Calculated properties

compound; symmetry; case; method; remark; result
ZrSnS2Se2; P3m1; -2.4% biaxial strain in the (0001) plane; r2SCAN+D3(BJ); -; "a-axis length 3.645 Å; c-axis length 12.24 Å; volumetric mass density 5.092 g/cm³; mean nearest-neighbour distance 2.594 Å; minimum first-shell distance around S 2.545 Å; distance from sulfur to the furthest atom in its first coordination sphere 2.570 Å"
ZnVO3; C2/c; spins ferromagnetic; SOGGA; -; magnetization M 0.20 μB/atom
Co4WTi5; P4/mmm; -; r2SCAN; -; "volumetric mass density 8.101 g/cm³; mean nearest-neighbour distance 2.581 Å; a-axis length 3.030 Å; c-axis length 14.72 Å; average Ti-site bond length (first coordination sphere) 2.756 Å"
Ni2In; Cmcm; -; mBEEF; -; calculated VBM–CBM gap 0.00 eV
ordered Hg0.6Zn0.4S; R3m; +2% biaxial strain in the (11-20) plane, other dimensions held; PBEsol; -; "strain energy per atom 8.010 meV/atom; average in-plane stress (tensile positive) 2.815 GPa"
C11H17NSe3; P1; -; r2SCAN+D3(BJ); doubtful; direction-averaged hole mass mh (harmonic mean) 5.490 m_0
Ba2Ag2HfS5; C2/m; -; PBEsol; -; "G_VRH 29.33 GPa; E_VRH 76.83 GPa; Poisson's ratio (Hill) 0.310; vL (polycrystal) 4.206 km s⁻¹; aggregate shear-wave velocity VS 2.208 km s⁻¹"
RuBa2N2; I4/mmm; -; HSE06; -; cell volume per atom 22.6 Å³/atom
C7H11NO5; P-1; +2% uniaxial strain along [010], other dimensions held; r2SCAN+D3(BJ); -; "strain energy per atom 0.234 meV/atom; tension-positive uniaxial stress 0.431 GPa"
CeOI2; R3m; -; revM11; -; calculated VBM–CBM gap 5.57 eV
In2TlCsICl3; Pm; -; PBEsol; -; "lowest zone-centre optic mode frequency (negative when imaginary) 20.56 cm⁻¹; average ε∞ 4.428; isotropically averaged refractive index n(λ → ∞) 2.104"
ZnMoO2; R-3m; -; LDA; -; calculated VBM–CBM gap 0.00 eV